Calculations on the (11-20) surface of Cs6O2ICl in P-6m2 (16.2 Å film) with rev-vdW-DF2 yield an electron affinity of 1.59 eV.